Computed values

- CaMgSi2O6 (amorphous), reaction Mg-O + H2O → Mg-OH + H-O of one molecule with one Mg-O bond, at one 1.97 Å bond picked as typical, with the attacked Mg bonded to 6 O, and the leaving O to 1 Si, 1 Mg and 1 Ca at angles of 101° and 129° to the bond, before the molecule comes: r2SCAN+rVV10 (remark: a learned potential made the glass) Bader charge on the attacked Mg atom 1.69 e, AIM charge on the departing oxygen atom -1.61 e